Computed values

Crystal  Symmetry  Case  Method  V/N [A^3/atom]
TcUC2  Pnma  -  DFT-PBEsol  11.8
Pb2SiTeSe3  P21/m  -  DFT-r2SCAN  29.7
GaNa3I4  I4/mmm  -  DFT-PBEsol  33.0
InGa3Al4P8  R3m  -  DFT-PBEsol  20.9
WIr3O8  Immm  -  DFT-r2SCAN  10.9
TiP  Fm-3m  -  GAM  14.6
Mo5C3  I4/mcm  external pressure of 4 GPa  DFT-r2SCAN  11.4
Mo5Ge3  I4/mcm  -1.5% [110] uniaxial strain  PET-OMat-S (machine-learned potential)  15.2